DFT results

Task: estimate the hybrid DFT (HSE06) result for F_O in a-InGaZnO4 (parent site O, CN = 3: Ga (1.89 Å), Zn (1.95 Å), In (2.12 Å)) (remark: a learned potential made the glass; not checked against measurements; one site in one model).
Answer: transition level below conduction band (+1/-1) -1.34 eV

Task: estimate the DFT (r2SCAN) result for interstitial H in amorphous Ga-Zn oxide (Ga:Zn = 2:1) (168-atom sample no. 6) (remark: a learned potential made the glass; not checked against measurements; the RPA puts such levels lower in energy).
Answer: transition level below conduction band (+1/-1, between each charge's most stable site, counting only the hydride at -1) -0.59 eV and transition level below conduction band (+1/-1, between each charge's most stable site) -0.36 eV